With DFT (r2SCAN), we obtain for the (111) surface of Pt2CuGa (space group P4/mmm) (slab: large) an adsorption energy of H by r2SCAN of -0.62 eV, an adsorption energy of S by r2SCAN of -1.22 eV and an adsorption energy of H less that of S by r2SCAN of 0.60 eV. With DFT (r2SCAN), we obtain for a (110)-oriented Mn3Ni8Ga5 surface (space group Pm-3m) (slab: large) an adsorption energy of H by r2SCAN of -0.79 eV.